DFT results

We ran r2SCAN+rVV10 shifted to the HSE06 gap on CsK2PdO2 (space group Pnnm) and found that its refractive index at 589 nm (along a) is 1.68, its refractive index at 589 nm (along b) is 2.02 and its refractive index at 589 nm (along c) is 1.71.
We ran r2SCAN meta-GGA on intermetallic TiNb2Rh (space group P4mm) and found that its width of hyperbolic range is 0.00 eV and its mean interband ε2 from 800 to 2500 nm is 67.
When intermetallic Mg4PtCu (space group I422) is calculated with r2SCAN meta-GGA, the quadrupole coupling size (Cu) is 40.9 MHz and the highest NQR line (Cu) is 20.4 MHz.
When strontium calcium nitride (SrCaN) (space group R3m) is calculated with r2SCAN+rVV10, the interband ε2 (3 eV) is 5.8 and the interband ε2 (5 eV) is 3.5.
We ran r2SCAN meta-GGA on calcium iron silicide (CaFe2Si3) (space group Cmcm) and found that its nearest neighbours (Fe–Si) is 2.31 Å and its nearest neighbours (Ca–Si) is 3.08 Å.
We ran r2SCAN+rVV10 on barium indium selenide (BaIn2Se4) (space group Fddd) and found that its mean Bader basin volume (Ba) is 27.8 Å³, its mean Bader basin volume (In) is 20.3 Å³ and its mean Bader basin volume (Se) is 36.5 Å³.
We ran r2SCAN+rVV10 on intermetallic Cs6PdBi2 (space group R-3m) and found that its computed band gap with spin-orbit coupling is 0.00 eV.
We ran r2SCAN+rVV10 on LaYTe3 (space group Pnma) and found that its distance to the next valence band is 0.00 eV.
We ran r2SCAN meta-GGA on intermetallic Mg2AgIn (space group P4/mmm) and found that its shear modulus is 13.7 GPa, its Young's modulus is 37.8 GPa, its Poisson ratio is 0.38, its density is 5.54 g/cm³, its hydrostatic bulk modulus is 53.0 GPa and its universal anisotropy index is 8.3.
We ran r2SCAN meta-GGA on Sc2Fe2Al (space group Immm) and found that its volume is 16.9 Å³ per atom.
We ran HSE06 hybrid DFT on ErBi2O4I (space group P4/mmm) (remark: 4f levels left out) and found that its computed band gap is 2.20 eV.
When C16H16S2 (space group P21/c) is calculated with r2SCAN+rVV10, the electron effective mass is 2.30 electron masses.
We ran r2SCAN meta-GGA on yttrium scandium rhodium germanide (Y2ScRh4Ge3) (space group P-4m2) and found that its formation energy is -0.98 eV per atom.
We ran r2SCAN meta-GGA on Ba3CaRhO6 (space group R-3c) and found that its other spins edge below the valence band top is 0.16 eV and its other spins edge above the conduction band bottom is 2.22 eV.
When La3RhAg2In3 (space group P-62m) is calculated with r2SCAN meta-GGA, the reflectance (450 nm) is 48 %, the reflectance (550 nm) is 53 %, the reflectance (633 nm) is 55 % and the reflectance (650 nm) is 55 %.
When neodymium antimonide (Nd2Sb) (space group I4/mmm) is calculated with r2SCAN+rVV10, the net moment without 4f moments is 0.73 μB per formula unit, the magnetisation without 4f moments is 0.093 T and the spin polarisation at Fermi level percent without 4f moments is -33.
We ran r2SCAN meta-GGA on yttrium nickel silver silicide (Y2Ni3AgSi4) (space group P-4m2) and found that its colour CIELAB (L*) is 73, its colour CIELAB (a*) is 3, its colour CIELAB (b*) is 0.00 and its colour CIELAB (C*) is 3.
We ran r2SCAN meta-GGA on intermetallic Rh2Pd2Pt (space group Cmcm) and found that its nearest neighbours (Rh–Rh) is 2.67 Å, its nearest neighbours (Rh–Pt) is 2.69 Å and its nearest neighbours (Pd–Pd) is 2.73 Å.
We ran r2SCAN+rVV10 on RhSe6Cl3 (space group R-3c) and found that its computed least direct gap is 2.17 eV.
We ran r2SCAN meta-GGA on dysprosium silver germanide (DyAgGe) (space group P-62m) and found that its plasma frequency is 1.35 eV, its rms Fermi velocity is 3.93 ×10⁵ m/s, its resistivity times mean free path is 115 ×10⁻¹⁶ Ω m², its lowest plasma frequency is 0.89 eV, its highest plasma frequency is 1.97 eV and its resistivity times mean free path along best axis is 58.7 ×10⁻¹⁶ Ω m².
When rhodium gallium germanide (Rh4GaGe3) (space group R3) is calculated with r2SCAN meta-GGA, the shear modulus is 59.0 GPa, the Young's modulus is 156 GPa, the Poisson ratio is 0.32, the density is 10.2 g/cm³, the hydrostatic bulk modulus is 145 GPa and the universal anisotropy index is 0.33.
When CdSnSbAs (space group R3m) is calculated with HSE06 hybrid DFT, the computed band gap is 0.00 eV.
We ran r2SCAN+U on sodium manganese chromium fluoride (NaMn2CrF8) (space group Cmmm) and found that its other spins edge below the valence band top is 3.03 eV and its other spins edge above the conduction band bottom is 1.35 eV.
When AgCrTe2 (space group R3m) is calculated with r2SCAN+rVV10, the nearest neighbours (Ag–Te) is 2.68 Å and the nearest neighbours (Cr–Te) is 2.73 Å.